| formula | space group | system | theory | result |
|---|---|---|---|---|
| Ca3Lu3Ir3PtGe2Si4 (100) surface | Cm | - | r²SCAN | surface energy σ 1.04 J/m^2 |
| YRuSi (001) surface | P4/nmm | - | r²SCAN | surface energy σ 0.78 J/m^2 |
| Sn2Ta2O7 | P41212 | - | r²SCAN | net magnetization 0.00 Bohr magnetons per atom |
| NbWB (150) surface | Cmcm | - | r²SCAN | WF 4.66 eV |
| Gd2LuYSi2O10 | P-1 | - | HSE06 | computed minimum vertical gap between the valence and conduction bands 6.59 eV |
| CoNi2 | R-3m | double counting: fixed, kelvin: 600 | r2SCAN+DMFT at 600 K with a fixed double counting, paramagnetic | Eg (DMFT, paramagnetic) 0.0 eV |
| Rb2CuSbSe4 | I-4 | - | HSE06 | net magnetization 0.00 Bohr magnetons per atom |
| AlNbO3 | P-62m | - | r²SCAN | volume 10.5 Å3/atom |